Task: estimate the GGA-PBEsol result for CuLiN [Pmn2₁].
Answer: mean density of states in a window of roughly ±0.2 eV centred on EF 0.459 states/eV per atom

Task: estimate the BEEF-vdW result for NaClF6 [R-3m] (remark: doubtful).
Answer: direction-averaged hole mass mh (harmonic mean) 4.455 m0

Q: What does HSE give for BaCu2SnS4 [I222] (at 2 GPa)?
A: The theoretical smallest valence-to-conduction band gap at the same k-point is 1.979 eV.
Experiment gives BaCu2SnS4 (P31) at ambient pressure a band gap of 1.95 eV.

Task: estimate the r²SCAN result for Al₃As₂In₃Sb₄ [P3m1].
Answer: formation enthalpy -0.29 eV/atom

Task: estimate the GGA-PBEsol result for Pt₄V₃ [I4/mmm].
Answer: volume per atom 14.3 Å3/atom

Task: estimate the G0W0+BSE result for NbO₆ScSr₂ [I4/m] (at the lattice parameters of Sr₂FeNbO₆).
Answer: ground-state direct-exciton binding energy 0.757 eV and BSE refractive index at 589 nm 2.150

Task: estimate the HSE06+D3 result for B₂Br₃I₃ [P-6] (external pressure of 1 GPa).
Answer: theoretical electronic band gap 3.49 eV

Q: What does r²SCAN give for AgHg2GaTe4 [I-42m]?
A: The cell parameter a is 6.461 Å, the c-axis lattice parameter is 12.67 Å, the density is 6.840 g/cc, the ⟨dNN⟩ is 2.715 Å, the shortest Ag–neighbor distance in the first coordination shell is 2.796 Å and the longest Ag bond length in the first coordination shell is 2.796 Å.

Task: estimate the GGA-PBEsol result for Mg₃O₄Zn [Pmmm] (under biaxial strain of -1% in the (100) plane).
Answer: cell parameter a 3.009 Å, unit-cell parameter b 4.182 Å, c-axis lattice parameter 5.914 Å, density 4.514 g/cc, ⟨dNN⟩ 2.089 Å and shortest O–neighbor distance in the first coordination shell 2.086 Å

Task: estimate the PET-OMat-S (machine-learned potential) result for NiPtF6 [P312].
Answer: c44 46.67 GPa, Poisson's ratio from the Hill-averaged bulk and shear moduli 0.294, longitudinal sound velocity vl (polycrystalline) 4.233 km s⁻¹, transverse elastic wave velocity in the polycrystal 2.285 km s⁻¹ and θD^el 329.7 K

Task: estimate the LAK result for AuCo₄Sn₅ [P4/mmm] (at the lattice parameters of Co₄AuGa₅).
Answer: net magnetic moment μ 0.20 μB per atom

Task: estimate the MACE-MPA-0 (machine-learned potential) result for HfCoPdIn [P-43m].
Answer: formation enthalpy -0.47 eV/atom

Task: estimate the r²SCAN result for Nb₃Ta₅ [P4/mmm] (remark: doubtful: two programs disagree under PBEsol).
Answer: optical constant n at 589 nm 2.244 and extinction coefficient k at 589 nm 2.274

Task: estimate the GGA-PBEsol result for Mg₄O₈SnTi [P-1] (under biaxial strain of -1.5% in the (001) plane).
Answer: energy difference ΔE with respect to the unstrained lattice 4.782 meV atom⁻¹ and mean in-plane stress σ∥ (positive = tensile) -3.995 GPa

Q: What does AM05 give for Mg3ZnPb2S4Se2 [P1] (remark: doubtful: the result may have an error that comes from the set-up or the analysis)?
A: The effective mass of electrons is 0.46 m0.

Task: estimate the HISS result for Zr2OsCo [R-3m] (remark: not the ground state).
Answer: mean density of states in a window of roughly ±0.4 eV centred on EF 0.373 states/eV per atom and maximum spin magnetic moment on a single atom 1.858 μB

Q: What does rev-vdW-DF2 give for NaCaTlGe [F-43m]?
A: The longitudinal sound velocity vl (polycrystalline) is 3.367 km s⁻¹, the transverse elastic wave velocity in the polycrystal is 1.986 km s⁻¹ and the θD^el is 224.1 K.

Task: estimate the r²SCAN result for Cr₂GeMo [Ama2].
Answer: volume per atom 12.9 Å3/atom

Q: What does GGA-PBEsol give for NiTi₇ [I4/mmm]?
A: The volume per atom is 15.5 Å3/atom.

Task: estimate the PET-OMAD-S (machine-learned potential) result for ReSTe [F-43m] (-3% uniaxial strain along [110]).
Answer: energy difference ΔE with respect to the unstrained lattice 6.219 meV atom⁻¹ and tension-positive uniaxial stress -3.303 GPa

Q: What does PET-OMat-S+D3(BJ) (machine-learned potential) give for Bi4Te4SeS [P2/m]?
A: The volume per atom is 31.1 Å3/atom.

Q: What does GGA-PBEsol give for Ge₂InMgPd₈Pt₂ [I4/mmm] (under biaxial strain of +3.6% in the (001) plane)?
A: The volume per atom is 16.1 Å3/atom.

Q: What does LDA give for AsCsI₆Li₂ [R-3] (remark: doubtful: it includes the strain energy of another functional's geometry)?
A: The formation enthalpy is -1.19 eV/atom.

Q: What does r²SCAN give for Ba₄O₁₀Sn₃ [I4/mmm]?
A: The cell parameter a is 4.147 Å, the c-axis lattice parameter is 29.84 Å, the density is 6.895 g/cc and the ⟨dNN⟩ is 2.237 Å.